Q: What does DFT (PBEsol) give for InAl5As3Sb3 [P3m1]?
A: The electron band mass is 0.07 m₀.

Q: What does DFT (PBEsol) give for Zr2SiGeO8 [I-4m2, No. 119]?
A: The hole effective mass (harmonic mean over directions) is 2.720 m₀ and the 50th-percentile optical transition energy is 8.460 eV.

Q: What does DFT (PBEsol) give for NbRh2 [I4/mmm, No. 139]?
A: The bulk modulus K is 249 GPa.

Q: What does SevenNet-0 (machine-learned potential) give for Rh3Co13 [Cmm2, No. 35] ((010)-plane biaxial strain: +2%, cell clamped out of plane)?
A: The energy relative to the unstrained structure is 12.98 meV/atom and the mean in-plane stress (negative in compression) is 8.675 GPa.

Task: estimate the DFT (PBEsol) result for SnGeO4 [Cmmm] (+1.2% biaxial strain in the (100) plane).
Answer: calculated min. direct gap 0.766 eV

Task: estimate the SevenNet-l3i5 (machine-learned potential) result for Co2Ni2CuRu2 [Pm, No. 6].
Answer: ΔH_f 0.13 eV atom⁻¹

Q: What does vdW-DF2 give for Pb5Si10C [P3m1, No. 156] (using the Sn5Si10C cell parameters)?
A: The mean density of states in a window of roughly ±0.4 eV centred on E_F is 0.289 states/eV per atom.

Experimentally, unstrained NaCl (Fm-3m) has a band gap of 8.81 eV.
Task: estimate the HSE06 hybrid DFT result for common salt (NaCl) [R3m, No. 160] ((11-20)-plane biaxial strain: +3%, cell clamped out of plane).
Answer: calculated min. direct gap 6.106 eV

Q: What does HSE06 hybrid DFT give for Na2SnS2Te [Imm2]?
A: The calculated min. direct gap is 2.457 eV.

Task: estimate the r2SCAN meta-GGA result for TaRu5CoAl5 [I-4m2, No. 119].
Answer: volumetric mass density 9.081 g/cm³, average nearest-neighbor distance ⟨d_NN⟩ 2.575 Å, unit-cell parameter a 4.240 Å, c-axis lattice parameter 17.91 Å and mean bond length between the Ta site and its 8 nearest neighbours 2.633 Å

Q: What does WC give for Li3AuCl4 [R3m, No. 160]?
A: The average volume per atom is 21.3 Å³/atom.

Q: What does rVV10 give for Zr2VS2Se4 [P3m1, No. 156]?
A: The c13 is 15.07 GPa, the c33 is 43.80 GPa, the c44 is 12.05 GPa, the maximum spin magnetic moment on a single atom is 1.281 Bohr magnetons and the Voigt-Reuss-Hill Poisson ratio ν_VRH is 0.259.

Task: estimate the SCAN result for Pb2HgSnTeSe3 [Pm, No. 6] (at 1.5 GPa).
Answer: mean density of states in a window of roughly ±0.2 eV centred on E_F 0.153 states/eV per atom

Q: What does SevenNet-0 (machine-learned potential) give for BaSrMnSbO6 [F-43m, No. 216]?
A: The frequency of the lowest Γ-point optical mode (negative values denote imaginary frequencies) is -264.7 cm⁻¹.

Q: What does DFT (PBEsol) give for LiScNbCoCu2Al3 [Pm, No. 6]?
A: The average volume per atom is 14.9 Å³/atom.

Q: What does MS2 give for Cs4CrTe4 [I-42m, No. 121]?
A: The maximum spin magnetic moment on a single atom is 2.075 Bohr magnetons.

Q: What does AM05 give for MgLaNi2As2 [P-3m1, No. 164]?
A: The calculated band gap E_g is 0.00 eV.

Q: What does HSE06 hybrid DFT give for ScBiSe3 [P21/m, No. 11]?
A: The bulk modulus K is 30 GPa.

Q: What does r2SCAN meta-GGA give for silver antimony disulfide (AgSbS2) [Pnma, No. 62] (under biaxial strain of +1% in the (010) plane)?
A: The electron band mass is 0.36 m₀.

Q: What does HSE06+D3(BJ) give for vanadium trichloride (VCl3) [C2/c, No. 15] (at 2 GPa)?
A: The magnetization M is 0.50 μB per atom.

Task: estimate the r2SCAN+SOC result for Tl2MgBr2Cl2 [I4/mmm].
Answer: calculated band gap E_g 3.65 eV

Q: What does MACE-MPA-0 (machine-learned potential) give for CsBaI3 [Cmcm, No. 63] (remark: without LO-TO splitting)?
A: The highest phonon wavenumber at q = 0 (without LO–TO splitting) is 103 cm⁻¹.

Task: estimate the DFT (PBEsol) result for Pb2SbTaO6 [R-3, No. 148] (at 6 GPa).
Answer: frequency of the lowest Γ-point optical mode (negative values denote imaginary frequencies) -69.89 cm⁻¹

Q: What does SCAN+rVV10 give for KBaP [F-43m, No. 216]?
A: The ΔH_f is -0.86 eV atom⁻¹.